First-principles data

When Rh9Y3GeB2 in #164 is calculated with r2SCAN, the Bader volume averaged over Y sites is 14.2 Å³, the Bader volume averaged over Rh sites is 18.8 Å³, the Bader volume averaged over Ge sites is 12.5 Å³ and the Bader volume averaged over B sites is 6.1 Å³.

When YBi3S6 in P21/m is calculated with r2SCAN+rVV10, the Bader volume averaged over Y sites is 14.7 Å³, the Bader volume averaged over Bi sites is 22.8 Å³ and the Bader volume averaged over S sites is 27.9 Å³.

We ran r2SCAN on MnCo2 in Cmmm and found that its Bader volume averaged over Mn sites is 10.8 Å³ and its Bader volume averaged over Co sites is 12.0 Å³.

When Sc2SbP in #194 is calculated with r2SCAN, the Bader volume averaged over Sc sites is 11.4 Å³, the Bader volume averaged over Sb sites is 35.9 Å³ and the Bader volume averaged over P sites is 29.4 Å³.

We ran r2SCAN+U+rVV10 on (NH4)2Fe3(P2O7)2·2H2O in #14 and found that its Bader volume averaged over N sites is 15.5 Å³, its Bader volume averaged over H sites is 2.3 Å³, its Bader volume averaged over Fe sites is 9.6 Å³, its Bader volume averaged over P sites is 2.8 Å³ and its Bader volume averaged over O sites is 15.5 Å³.

When strontium copper gallium germanide (Sr2Cu4Ga3Ge) in #115 is calculated with r2SCAN, the Bader volume averaged over Sr sites is 18.2 Å³, the Bader volume averaged over Cu sites is 17.6 Å³, the Bader volume averaged over Ga sites is 19.6 Å³ and the Bader volume averaged over Ge sites is 21.4 Å³.

We ran r2SCAN+rVV10 on KPbInCl4 in I4mm and found that its Bader volume averaged over K sites is 23.3 Å³, its Bader volume averaged over Pb sites is 23.1 Å³, its Bader volume averaged over In sites is 39.5 Å³ and its Bader volume averaged over Cl sites is 36.6 Å³.

We ran r2SCAN on Zr4C2AsS in #187 and found that its Bader volume averaged over Zr sites is 12.9 Å³, its Bader volume averaged over C sites is 15.5 Å³, its Bader volume averaged over As sites is 23.8 Å³ and its Bader volume averaged over S sites is 21.8 Å³.

We ran r2SCAN on RbH3Te in #58 and found that its Bader volume averaged over Rb sites is 31.0 Å³, its Bader volume averaged over H sites is 8.3 Å³ and its Bader volume averaged over Te sites is 52.0 Å³.

When thallium copper tin chloride (TlCuSnCl6) in #163 is calculated with r2SCAN+rVV10, the Bader volume averaged over Tl sites is 33.0 Å³, the Bader volume averaged over Cu sites is 12.0 Å³, the Bader volume averaged over Sn sites is 12.8 Å³ and the Bader volume averaged over Cl sites is 30.5 Å³.

We ran r2SCAN on CrFe2Ir3 in Cmmm and found that its Bader volume averaged over Cr sites is 9.4 Å³, its Bader volume averaged over Fe sites is 9.5 Å³ and its Bader volume averaged over Ir sites is 17.3 Å³.

When CaFr2Br2Cl2 in #139 is calculated with r2SCAN+rVV10, the Bader volume averaged over Fr sites is 43.7 Å³, the Bader volume averaged over Ca sites is 13.0 Å³, the Bader volume averaged over Br sites is 45.4 Å³ and the Bader volume averaged over Cl sites is 32.4 Å³.